First-principles data

Calculations on a surface W atom (bonded to H, O and 10 W; 1.2 Å below the adsorbate-free surface's top heavy atom) beside the adsorbed product of the step SiH3(NiPr2) → SiH3* + NiPr2* on O-covered W(110) (0.50 ML, threefold sites, 2×1) (coverage 0.88 per nm²) with RPBE ΔSCF on r2SCAN+rVV10 geometries (remark: its lab check passed, but had no case like this; the product may have lower forms) yield a core-level W 4f7/2 binding energy (from the Fermi level, calibrated to one measured line) of 31.42 eV and a core-level W 4f7/2 binding-energy shift (relative to the substrate's own line) of 0.03 eV.